DFT results

| Formula | Case | Functional | Remark | Isotope shift of the harmonic wavenumber (¹⁰B in place of ¹¹B at the defect's B) [cm-1] |
|---|---|---|---|---|
| 4H-silicon carbide | B incorporated on the Si sublattice (B_Si), 4H polytype, charge -1, C3v symmetry, local vibrational mode: the 2nd highest of 3, 2-fold degenerate, in a phonon gap | r2SCAN | its lab check passed, but had no case like this | 5.9 |